When Mg2GeO4 (space group Imma) (+2% uniaxial strain along [001], other dimensions held) is calculated with rigid-ion Morse (force field), the strain energy Es is 2.356 meV atom⁻¹ and the axial stress under uniaxial loading (tensile positive) is 3.470 GPa.